Simulation summary

With r²SCAN + spin-orbit coupling, we obtain for Cs2CaZn2S4 [#12] a valence spin splitting of 0.00 meV, a valence spin splitting coefficient α of 0.00 eV Å, a conduction spin splitting of 0.00 meV and a conduction spin splitting coefficient α of 0.00 eV Å.